First-principles data

PBE0 run on scheelite-type YVO₄ [I4₁/a] finished: calculated bandgap = 5.1 eV; vs expt.: YVO4 (I41/amd): band gap = 3.8 eV
GLLB-SC run on PbCl2, sheet, +3% biaxial strain in its plane finished: calculated bandgap = 5.3 eV
GGA-PBEsol run on PtCd₄ [Ccce] finished: calculated bandgap = 0.0 eV
r²SCAN run on IrCu₅Al₆ [Pmmm] finished: calculated bandgap = 0.0 eV